Calculated properties

HSE06 predicts that an O vacancy in amorphous In-Ga-Zn oxide (In:Ga:Zn = 2:3:1) (174-atom sample no. 8, Fermi level at the conduction band minimum, against ½O2) (remark: a learned potential made the glass; not checked against measurements; corrected for the glass's own relaxation) has a formation energy at the most stable site in charge state +2 of 2.19 eV.
HSE06 (relaxed in HSE06) gives a-In-Ga-Zn-O (In:Ga:Zn = 2:1:1) containing an H_i defect (171-atom sample no. 3, Fermi level at the conduction band minimum, against ½H2) (remark: a learned potential made the glass; not checked against measurements) a formation energy at the most stable site in charge state +1 of -1.29 eV, a minimum E_form over sites (q = -1, non-hydride structures omitted at q = -1) of 0.75 eV and a most-stable-site formation energy (charge -1, OH plus two adjacent trapped electrons) of 0.36 eV.
DD-RSH-CAM gives a Ta(Al) center in YAG (Y3Al5O12) in Ia-3d (on the 16a site with 6 O neighbours at a mean 1.92 Å) (remark: spin-orbit coupling matters here, and is left out; less sure for a partly filled d or f shell; the host's gap may be too wide) an E(2+/+) - E_VBM of 5.71 eV, an E_CBM - E(2+/+) of 2.38 eV, an E(+/0) - E_VBM of 6.71 eV and an E_CBM - E(+/0) of 1.38 eV.
HSE06 on r2SCAN+rVV10 geometries gives a vacancy of Ga paired with O in place of N at the 180° domain wall on (21-30) in wurtzite GaN (an IDB* with a kink every 2½ cells, whose step moves those kinks, charge -2, defect at (0.333, 0.667, 0) and (-0.333, 0.333, 0) of the non-polar parent's cell, one defect per 87 Å² of wall) (remark: not checked against measurements; uncorrected for its images' field, which can attract the wall) a defect binding energy at the domain wall, where positive values favour binding of 0.589 eV and a magnitude of the energy change of the defect from one domain to the other of 0.000 eV.
r2SCAN gives Au_Pt at the (111) CTB in cubic Pt in Fm-3m (remark: not checked against measurements) a segregation energy at the site closest to the fault plane (negative = bound) of -0.029 eV and a ΔE_seg (most favorable site near the fault, negative = segregation favored) of -0.032 eV.
r2SCAN+rVV10 gives Hf(OMe)4 adsorbed on bare Mo(110) (coverage 0.89 per nm², intact) a shortest Hf-Mo bond length between adsorbate and surface of 2.78 Å, a shortest O-Mo bond length between adsorbate and surface of 2.11 Å, a maximum change in Hf–O bond length upon adsorption of 0.201 Å and a maximum change in C–O bond length upon adsorption of 0.029 Å.
r2SCAN on HSE06 geometries predicts that a Mg(Si) center in diamond cubic Si in Fd-3m (charge 0, spin 1, about C3v symmetry, nucleus: Si with 3 Si at 2.32 to 2.33 Å and 1 Mg at 2.61 Å, with the most spin, mean of 3 alike) (remark: the isotropic part lacks core polarization) has a ²⁹Si isotropic hyperfine coupling constant of -39.2 MHz and a ²⁹Si dipolar hyperfine coupling T (A∥ = a_iso + 2T) of -16.6 MHz.
PBEsol gives orthorhombic MoRhP in Pnma (r2SCAN structure, axes b < a < c) a Sharvin conductance per unit area through the (111) plane of 0.329 ×10¹⁵ S/m².
detailed balance with unit sticking on RPBE//rev-vdW-DF2 predicts that HCN adsorbed on the Rh(211) surface (remark: the same calculation in rev-vdW-DF2 missed its lab check on binding energies) has a desorption rate constant at 200 °C, log10(k/s⁻¹) of 3.6, a desorption rate constant at 300 °C, log10(k/s⁻¹) of 6.0 and a desorption rate constant at 400 °C, log10(k/s⁻¹) of 7.6.
r2SCAN-D4//ωB97X-D3(BJ) predicts that gaseous BF3(NHMe2) (name: (dimethylamine)trifluoroboron) (remark: not checked against measurements) has a vertical IP of 11.45 eV and an adiabatic IP (cation fragments into a weakly bound complex) of 8.94 eV.
LAK on r2SCAN geometries predicts that a Zn atom (neighbours O at 1.93, 2.00 and 2.02 Å; H at 1.96 Å; nearest metal Ga at 2.92 Å; 1.96 Å from the defect) at an O vacancy holding one H (charge 0; as H on metal; the missing O was bonded to 2 Ga and 1 Zn; nearest metals Ga at 1.8 Å, Zn at 2.0 Å, Ga at 2.9 Å, Zn at 3.0 Å and Zn at 3.1 Å) in a-Ga-Zn-O (cation ratio Ga:Zn = 1:1) (remark: a learned potential made the glass; this form is never the stable one in HSE06) has a l = 0 component of the spin population in the atom's PAW augmentation sphere of 0.018 electrons, a spin-up minus spin-down p occupancy of the atom's PAW sphere of 0.016 electrons and a d component of the site-projected spin magnetisation (PAW sphere) of 0.021 electrons.
LC-ωPBE-D3(BJ)/SMD//B3LYP-D4 gives the aqueous reaction H3PO4 + Si(OH)3(OSi(OH)2(NHSiH3)) → SiH3(NH2) + Si(OH)2(OSi(OH)3)(OP(O)(OH)2) (undissociated molecules at 1 mol/L in pure water, no explicit solvent) (remark: checked against only a few measurements) a reaction free energy at 25 °C of -36.8 kJ/mol.
r2SCAN predicts that a Ga atom (neighbours O at 1.80, 1.84, 1.88 and 1.89 Å; nearest metal Ga at 2.71 Å) in amorphous InGaZnO4 (defect-free, quenched sample 7) (remark: not checked against measurements; a learned potential made the glass) has a Ga 1s binding energy shift in the initial-state approximation, relative to the Ga mean in the pristine film of 0.64 eV.
HSE06-D3(BJ)//r2SCAN+rVV10 predicts that the etch step (*O)3Si(CF3) + HF(g) + H2O(g) → (*O)2SiF(CF3) + *OH + H2O(g) (HF breaking the Si-O back bond, with H2O as the proton's relay) on (101)-oriented α-cristobalite SiO2 with 4.9 single surface silanol groups per square nanometer (1.63 nm² cell) (remark: the saddle may be that of another motion) has a calculated electronic gap of the thin slab model at the TS geometry, counting surface states of 7.55 eV.
HSE06 predicts that interstitial Cl in amorphous In-Ga-Zn oxide (In:Ga:Zn = 4:1:1) (at a site where it rests at charge -1 as a chloride ion, with Cl bonded to In at 2.59 Å, In at 2.72 Å, In at 2.72 Å, Fermi level at the conduction band minimum, against ½Cl2) (remark: a learned potential made the glass; not checked against measurements; one site in one model) has an E_form, charge state -1 of -0.45 eV.
DD-RSH-CAM predicts that a W(i) center in c-BN (remark: a lower state may be missing; not converged with the cell's size; spin-orbit coupling matters here, and is left out; less sure for a partly filled d or f shell; this method missed its lab check) has an E(0/2-) - E_VBM of 5.93 eV and an E_CBM - E(0/2-) of 0.61 eV.
r2SCAN+rVV10 predicts that CF/monolayer MoS2, freestanding (coverage 0.72 per nm², intact) has a deformation energy of the substrate of 0.03 eV, a ΔE_def of the adsorbate of 0.05 eV, an adsorbate-surface interaction energy E_int at the adsorbed geometry of -0.70 eV, a nonlocal dispersion component of E_ads of -0.14 eV, an adsorption ΔZPE of 0.04 eV and a top harmonic vibrational wavenumber of the adsorbate of 1073 1/cm.
HSE06 (relaxed in HSE06) gives H at an interstitial site in a-Ga2O3 (180-atom sample no. 1) (remark: a learned potential made the glass; the activation energy is too high, to judge by measurements) a long-range diffusion barrier relative to the most stable site, q = +1 of 1.48 eV.
r2SCAN-D4//ωB97X-D3(BJ) gives gaseous AlH(OtBu) (name: (tert-butoxo)hydridoaluminium) (remark: not checked against measurements) a vertical IP of 7.48 eV, a first adiabatic ionization energy (cation relaxes to a rearranged structure) of 6.67 eV, a vertical first electron affinity of 0.59 eV, an AEA of 0.97 eV and a vertical photodetachment energy of the anion of 1.34 eV.
r2SCAN+rVV10//rev-vdW-DF2 predicts that the reaction SiH3Br* → SiH2Br* + H* on Si-terminated TiSi(210) (axes b < c < a) (remark: the same calculation in rev-vdW-DF2 missed its lab check; it probably has a faster way to split) has an activation energy (Ea) relative to the adsorbed reactant state of 0.23 eV and a transition-state energy relative to the gas-phase reactant of -1.41 eV.
r2SCAN+rVV10 predicts that SiI4 bound to hydroxylated monoclinic HfO2(-111), areal OH densities: terminal 2.3/nm², bridging 2.3/nm² (coverage 0.76 per nm², intact) (remark: partly dissociated, with a bond stretched by over 18%; at best metastable, as a reacted form is lower in r2SCAN+rVV10) has a shortest I-Hf bond length between adsorbate and surface of 3.10 Å, a shortest Si-O bond length between adsorbate and surface of 1.69 Å and a maximum change in I–Si bond length upon adsorption of 0.491 Å.
r2SCAN + Boltzmann transport with a constant relaxation time gives LiPdAl2 in Fm-3m (r2SCAN structure) (remark: this method missed its lab check on Hall coefficients for a constant mean free path) an ordinary Hall effect (OHE) coefficient at 295 K (weak field, negative for electrons) of 1.70 ×10⁻¹⁰ m³/C.
rev-vdW-DF2 predicts that CCO adsorbed on the Ru(10-15) surface has a net atoms-in-molecules (AIM) charge of the adsorbate of -1.00 e, a ΔΦ_ads at an area of 1.35 nm² per adsorbate of 0.21 eV and a top harmonic vibrational frequency of the adsorbed species of 1308 1/cm.
HSE06 gives Cl on C's site in 3C-SiC in F-43m (charge +3) (remark: from a small supercell, whose images affect the defect strongly) an isotropic on-site force constant of Cl of 11.3 eV/Å².
r2SCAN+rVV10 on rev-vdW-DF2 geometries predicts that an ordered monolayer of the phosphonic acid C10H6F17O3P (R-PO(OH)2 → RPO3H* + ½ H2, R = 1H,1H,2H,2H-perfluorodecyl) on bare Ag(111) (remark: not checked against measurements; a small difference, which magnifies errors) has a ΔE_rxn per additional molecule for a coverage change from 2.32 to 2.78 nm⁻² (exothermic if negative) of -2.5 eV and a ΔE_rxn per additional molecule for a coverage change from 2.78 to 3.47 nm⁻² (exothermic if negative) of -2.4 eV.
r2SCAN predicts that the H(i)-P(Si) complex in β-Si3N4 in P6_3/m (net spin 1 μB at charge -1 and 0 μB at charge -2) (remark: it has rearranged away from the named sites; one charge is never the lowest (negative U); such energies were too low in their lab check) has an Eem^vert (e⁻ capture, initial q = -1) of 0.27 eV, an E_opt (vertical), electron photoionization to the conduction band from charge -2 of 2.71 eV, a vertical transition energy for radiative hole capture, initial charge state -2 of 2.28 eV and a vertical photoionisation energy for hole release from charge state -1 of 4.72 eV.
HSE06 on r2SCAN geometries predicts that a Zn atom (bonded to 5 O; 3.44 Å from the defect) at an O vacancy holding one H (charge +1; as H on metal; the missing O was bonded to 1 In, 2 Ga and 1 Zn; nearest metals Zn at 1.9 Å, In at 2.0 Å, Ga at 2.4 Å, Ga at 2.9 Å and Ga at 3.2 Å) in amorphous InGaZnO_x (In/Ga/Zn molar ratio 1/2/1) (remark: such values missed their lab check; a learned potential made the glass; includes a lasting rearrangement of the glass; the sign means little, as η is near 1) has a nuclear quadrupole coupling constant C_Q of ⁶⁷Zn of -16.7 MHz.
HSE06-D3(BJ)//r2SCAN+rVV10 gives the etch step (*Ge)2GeBr2 + HBr(g) → (*Ge)GeBr3 + *GeH (HBr breaking the Ge-Ge back bond; once the site has reacted with 1 Br2) on Ge(111) with one Br bonded to every outermost Ge atom (1.25 nm² cell) (remark: r2SCAN+rVV10 missed its lab check on barriers; a barrierless path may exist; a higher saddle may lie on the way; an adsorbed atom starts beneath the surface; includes the strain of a crowded layer; other bonds change too; the saddle covers only a later part of the step; the saddle covers only part of the step) a reverse activation energy of 0.55 eV.
B2GP-PLYP-D3(BJ)//ωB97X-D3(BJ) gives the gas-phase dissociative electron attachment e⁻ + Si(O)MeF → SiOF + CH3⁻ (remark: not checked against measurements) a 0 K thermochemical threshold energy of 3.75 eV.
PBEsol gives TiO2:Si (rutile, 1 Si_Ti in 8 f.u.) ((110) film clamped to the lattice of IrO2, space group Cm, the ideal rutile cell's axes a ≤ b) (remark: the same calculation in r2SCAN+rVV10 missed its lab check; for one orientation of the dopants; the cell is polar, so this may be a frozen ferroelectric's response; r2SCAN+rVV10 missed a lab check of how strain shifts anatase's soft mode; undoped rutile TiO2 comes out much too soft) a soft phonon frequency for polarization along a of 127 1/cm, an ω_soft (E ∥ b) of 127 1/cm, a soft-mode wavenumber along c of 200 1/cm, a soft-mode fraction of the ionic dielectric constant along a of 0.13, a relative contribution of the soft mode to the lattice dielectric constant along b of 0.13 and a fraction of the c-axis ionic permittivity due to the soft mode of 0.11.
PBEsol predicts that germanium-doped Hf0.5Zr0.5O2 in the polar Pca2_1 phase, Ge on 6.25% of cation sites ((111) film at -1% biaxial strain, one quasi-random Hf15Zr15Ge2O64 cell, uniform polarization reversal through the tetragonal structure) (remark: not checked against measurements; the tetragonal structure is distorted) has a switching barrier Eb of 31.0 meV per formula unit, a ΔE between final and initial polarization states, E_final − E_initial, with dopants kept on their original sites of 3.6 meV per formula unit and a Ps = ΔP/2 along the c axis of 48.1 μC cm⁻².
r2SCAN gives wurtzite Al0.67Sc0.33N doped with 8.33% B on the cation sites ((0001) film at +3% biaxial strain, one quasi-random Al28Sc16B4N48 cell) (remark: the same calculation in r2SCAN+rVV10 missed its lab check) an ordinary component of the high-frequency dielectric tensor, E ⊥ c of 5.16 and a high-frequency dielectric constant parallel to the c axis of 5.47.